Calculated properties

Task: estimate the ωB97M-V/SMD//B3LYP-D4 result for the second transition state in the aqueous cleavage of the Si-Si bond of Si(OH)2-Si on an edge of a ten-atom cage cut from silicon and capped with H, as on a (100) face (a cluster model of silicon) by water (helped by NH3) (3 further explicit waters, etchant at 1 mol/L, associative path; at this point: Si-Si breaks).
Answer: WBI(Si–Si_leaving) 0.56, IAO-derived charge of the silicon center 1.34 e and leaving-silicon IAO charge -0.23 e

Task: estimate the rev-vdW-DF2 result for the band of the bend of CH bonded to two C and Hf (mixed with the C-C stretch of CH bonded to two C and Hf; the highest in wavenumber of 7 such; 2 modes per cell) at the reacting site after the step O-H* + Hf(MeCp)2Me(OMe) → O-Hf(MeCp)Me(OMe)* + MeCpH on α-cristobalite SiO2(101) with 4.9 single silanols per nm² (1.6 nm² cell) (remark: such values missed their lab check in r2SCAN+rVV10; the product may have lower forms).
Answer: intensity-weighted band centre (harmonic) 1392 cm⁻¹

Task: estimate the HSE06 result for Al on Hf's site next to interstitial Cu in monoclinic HfO2 (space group P21/c) (charge +3, spin 1/2, about C1 symmetry, nucleus: Hf with 7 O at 2.01 to 2.31 Å, 2.14 Å from the atom with the most spin).
Answer: net spin within the atom's Voronoi cell -0.013 electrons, Ns↑ − Ns↓ in the atom's PAW sphere -0.001 electrons, l = 1 component of the spin population in the atom's PAW sphere -0.001 electrons and d contribution to the site's PAW-sphere spin magnetisation -0.012 electrons

Task: estimate the B3LYP-D4/C-PCM result for the third transition state in the aqueous cleavage of the Si-O bond of Si(OH)3-OAs(OH)2 (a cluster model of arsenic-doped oxide) by two HF (3 further explicit waters, etchant at 1 mol/L, its parts already together, associative path; at this point: Si-O breaks).
Answer: Si–O distance to the leaving group 2.148 Å and modulus of the imaginary frequency ωi 101 cm⁻¹

Q: What does LDA give for wurtzite AlN with Li on 2.08% of the cation sites and Ti on 4.17% of the cation sites (stress-free, one quasi-random Al45Ti2LiN48 cell, lowest unconstrained path found for polarization reversal in 48 formula units) (remark: not checked against measurements)?
A: The energy barrier to polarisation reversal, ΔEb is 84.4 meV per formula unit.

Q: What does RPBE//rev-vdW-DF2 give for the reaction Mo((CH3)3CN)2(N(CH3)2)2* → Mo((CH3)3CN)(N(CH3)2)2* + (CH3)3CN* on Si-terminated Mo3Si(110) (remark: the barrier may be far too high, as the path may not begin at the reactant's lowest pose; the reactant is unbound in this method, so this means little)?
A: The reaction barrier measured from the adsorbed reactant is 1.41 eV.

Task: estimate the r2SCAN+rVV10 result for the band of the symmetric Ru-N stretch of N bonded to two C and two Ru (mixed with the motion of the slab's own bonds; one mode per cell) at the reacting site before the step SiMe3* → SiMe2* + Me* (earlier: SiMe3(NMe2) dissociates at its bond to NMe2) on Ru(0001) (clean) (lateral cell size 1.0 nm²) (remark: not checked against measurements).
Answer: IR intensity per cell with the field normal to the surface 0.8 km/mol

Task: estimate the r²SCAN result for a N self-interstitial in w-AlN (overall spin moment 2 μB when the defect charge is +1, 1 μB when it is 0) (remark: such energies were too low in their lab check).
Answer: vertical photoluminescence energy for electron capture at charge +1 2.03 eV, vertical photoionisation energy for electron release from charge state 0 4.43 eV, Eem for hole capture at q = 0 (vertical, if radiative) 0.48 eV and vertical photoionisation energy for hole release from charge state +1 2.87 eV

Q: What does DD-PBE0 on HSE06 geometries give for an In substitutional paired with a Te substitutional in diamond cubic Si (space group Fd-3m) (charge 0, spin 1/2, about C3v symmetry, nucleus: Si with 4 Si at 2.35 to 2.36 Å, 5.75 Å from the atom with the most spin, mean of 3 alike) (remark: the cell is far too small for this state; the isotropic part lacks core polarization)?
A: The ²⁹Si isotropic hf coupling (Axx + Ayy + Azz)/3 is -22.7 MHz and the anisotropic ²⁹Si hyperfine constant b (A∥ = a + 2b) is -0.21 MHz.

Task: estimate the DD-PBE0 on HSE06 geometries result for Be replacing Al in alpha-Al2O3 (space group R-3c) (charge +2, spin 3/2, about C3 symmetry, nucleus: Al with 6 O at 1.85 to 1.97 Å, 1.92 Å from the atom with the most spin, mean of 3 alike) (remark: the sign means little, as η is near 1).
Answer: ²⁷Al quadrupolar coupling constant -3.27 MHz

Task: estimate the DD-r2SCAN result for Pd on Ti's site in rutile TiO2 (space group P42/mnm) (net spin 0 μB at charge 0 and 1 μB at charge -1) (remark: depends on the cell's size).
Answer: (0/-1) defect level above the top of the valence band 1.87 eV and (0/-1) defect level below the bottom of the conduction band 1.61 eV

Task: estimate the harmonic transition-state theory on RPBE//rev-vdW-DF2 result for the reaction Ru(chd)* → Ru* + chd* on Al/Ru-terminated RuAl(110) (chd: 1,3-cyclohexadiene).
Answer: log10 of the forward rate constant in s⁻¹ at 200 °C -0.3, log10 of the forward rate constant in s⁻¹ at 300 °C 1.9, log10 of the forward rate constant in s⁻¹ at 400 °C 3.4 and 300 °C reverse rate constant per site at unit coverages, log10(k/s⁻¹) 8.0

Task: estimate the transition-state theory on rev-vdW-DF2//r2SCAN+rVV10 result for the etch step (*N)2(*NH)SiF + HF(g) + MeOH(g) → (*N)2SiF2···*NH2 + CH3OH(g) (HF adding across the Si-N back bond (to *NH), with MeOH as the proton's relay) on NH2/NH-terminated β-Si3N4(0001) (6.0 NH2/nm², 6.0 NH/nm²) (periodic slab with a lateral area of 1.50 nm²) (remark: r2SCAN+rVV10 missed its lab check on barriers; a higher saddle may lie on the way; the products lie above the transition state).
Answer: decadic logarithm of the barrier-crossing rate constant in s⁻¹ from the adsorbed state at 25 °C -8.2, decadic logarithm of the barrier-crossing rate constant in s⁻¹ from the adsorbed state at 250 °C 0.4 and decadic logarithm of the barrier-crossing rate constant in s⁻¹ from the adsorbed state at 600 °C 5.0

Task: estimate the r²SCAN result for an O atom (neighbours Ga at 1.89 Å (which has 5 O), Ga at 1.90 Å (4 O), Ga at 1.99 Å (5 O), Ga at 2.10 Å (4 O); 3.97 Å from the defect) at an O vacancy holding one H (charge -1; as H on metal; the missing O was bonded to 3 Ga; nearest metals Ga at 1.6 Å, Ga at 1.9 Å, Ga at 2.1 Å, Ga at 3.2 Å and Ga at 3.4 Å) in amorphous Ga2O3 (remark: such values missed their lab check; a learned potential made the glass; metals trap two of the electrons).
Answer: ¹⁷O NMR quadrupolar coupling parameter C_Q 2.84 MHz and EFG tensor asymmetry 0.40

Q: What does HSE06 give for N_O defect near the interface between amorphous Al2O3 and the amorphous InGaZnO4 beneath it (mixed Ga/In/Zn coordination (2/1/1), 6.6 Å inside a-InGaZnO4 from interface 2) (remark: one site in one model; a metastable level; the glass itself may hold the carrier; includes a wider rearrangement of the stack; not converged with the cell's size; an unsure charge correction; its depth differs with its charge; this method missed its lab check)?
A: The trap energy ET − EV for the +3/+2 transition, with respect to the a-InGaZnO4 valence band is 2.27 eV, the depth of the (+3/+2) defect level below the conduction band edge of amorphous InGaZnO4 is 0.35 eV, the trap energy ET − EV for the +3/+2 transition, with respect to the a-Al2O3 valence band is 2.21 eV, the depth of the (+3/+2) defect level below the conduction band edge of amorphous Al2O3 is 3.23 eV, the trap energy ET − EV for the +2/+1 transition, with respect to the a-InGaZnO4 valence band is 1.93 eV and the depth of the (+2/+1) defect level below the conduction band edge of amorphous InGaZnO4 is 0.70 eV.

Task: estimate the ωB97M-V//ωB97X-D3(BJ) result for the entrance-channel complex of the gas-phase CuI + CH3CH2I → Cu(C2H5)I2 oxidative addition (spin-zero state) (remark: not checked against measurements).
Answer: ΔH_298 with respect to the isolated reactants -104.9 kJ mol⁻¹